PI5 (space group P4/nmm)
functional: DFT (LDA)
remark: doubtful: it includes the strain energy of another functional's geometry
ΔE_f: -0.3 eV/atom

Mg2GaAl2 (space group P2/m, monoclinic)
functional: PET-MAD-S 1.6 (machine-learned potential)
bulk elastic modulus: 54 GPa